Computed values

bare Ru(0001) versus bare amorphous HfO2, initial uptake of bis(ethylcyclopentadienyl)ruthenium with no inhibitor, precursor at 10 Pa / transition-state theory on r2SCAN+rVV10 (no better than guessing on published processes) (remark: this method missed its lab check on sticking probabilities; first steps on ideal surfaces, not a film's selectivity; one patch of a glass that a learned potential made; the limits are for a further step that takes 1 s or no time; this approach missed its lab check on selectivity; uptake on Ru(0001) may be too high; uptake on bare HfO2 may be too low) / lower bound on log10 of the Ru(0001)-to-bare-HfO2 uptake rate ratio (150 °C) 0.0 / lower bound on log10 of the Ru(0001)-to-bare-HfO2 uptake rate ratio (250 °C) 0.0 / upper limit of log10 of the uptake rate on Ru(0001) over that on bare HfO2 at 150 °C 16.2 / upper limit of log10 of the uptake rate on Ru(0001) over that on bare HfO2 at 250 °C 14.0